Calculated properties

1. LiPd₄Zn₈ (I4/mmm, #139): r²SCAN ΔHf -0.38 eV atom⁻¹
2. Ca₂SF₂ (P-3m1, #164): r²SCAN+rVV10 ΔHf -3.53 eV atom⁻¹
3. ordered W₀.₂₅Mo₀.₇₅Se₂ (P-6m2, #187): r²SCAN+D4 ΔHf -0.72 eV atom⁻¹
4. Y₃ScO (Pm-3m, #221): r²SCAN ΔHf -1.19 eV atom⁻¹
5. V₅Se₄ (I4/m, #87), no spin: r²SCAN ΔHf -0.73 eV atom⁻¹
6. Y₆CN₂ (C2/m, #12): r²SCAN ΔHf -0.97 eV atom⁻¹
7. Sc₂CrC₃ (Pbam, #55): r²SCAN ΔHf -0.48 eV atom⁻¹
8. BaCdO₂ (P3₁21, #152): r²SCAN ΔHf -1.99 eV atom⁻¹
9. zircon-type scandium orthoarsenate: r²SCAN ΔHf -2.47 eV atom⁻¹
10. Sc3SiTe2 (C2/m): r²SCAN+rVV10 ΔHf -1.22 eV atom⁻¹
11. Sn3Te4 (R-3m): r²SCAN+rVV10 ΔHf -0.25 eV atom⁻¹
12. Sn₅O₂(PO₄)₂ (P-1, #2): r²SCAN ΔHf -1.85 eV atom⁻¹